Computed values

[r2SCAN] EuZn11 (I41/amd), Au substituting for Zn (site 1 of 3), 1 in 22: density of states within about 0.4 eV of the Fermi energy = 0.630 states/eV per atom, electron spin polarization in an energy window around EF = 69.32 %, net μ_spin per cell = 13.98 Bohr magnetons, largest local magnetic moment (spin contribution) = 6.864 Bohr magnetons
[PBEsol+DMFT] chromium arsenide (CrAs2) (C2/m, #12): largest screened d-shell local moment in the paramagnetic phase = 0.382 Bohr magnetons, maximum equal-time d-shell moment = 1.994 Bohr magnetons, quasiparticle mass renormalization = 1.359
[DD-r²SCANH] Mg2BiAsO6 (Cmcm), P substituting for O (3-fold site), 8.33% P (remark: doubtful: a missing or small moment may come from starting with too little spin, or none): theoretical width of the largest electronic gap close to EF = 2.072 eV, theoretical ε(lowest unoccupied) − ε(highest occupied) = 0.000 eV, net μ_spin per cell = 0.000 Bohr magnetons, largest local magnetic moment (spin contribution) = 0.000 Bohr magnetons
[PBEsol+DMFT] yttrium vanadium nitride (YVN2) (P6_3/mmc, #194): largest screened d-shell local moment in the paramagnetic phase = 0.097 Bohr magnetons, maximum equal-time d-shell moment = 1.715 Bohr magnetons
[vdW-DF-cx] intermetallic Ca3Zn (Pnma, #62) (remark: doubtful: it includes the strain energy of another functional's geometry): ΔHf = -0.08 eV atom⁻¹
[r2SCAN] GaAl6P2As5 (R3m, #160), Si atom occupying an Al lattice site (Si_{Al}) (site 6 of 6), 1 in 18: cell length a = 3.975 Å, lattice constant c = 67.70 Å, ⟨dNN⟩ (dopant site, 4-fold coordination) = 2.362 Å, volumetric strain based on volume per atom = -0.512 %
[HSE06] (11-20)-oriented intermetallic Sc4PtNi3 surface (R-3m, #166), 6.7 Å film (remark: doubtful): density of states within about 0.2 eV of the Fermi energy = 0.576 states/eV per atom
[LAK] calcium palladium antimonide (Ca6PdSb2) (P-62m, #189), Sn atom occupying a Sb lattice site (Sn_{Sb}), 25% Sn: density of states within about 0.4 eV of the Fermi energy = 0.606 states/eV per atom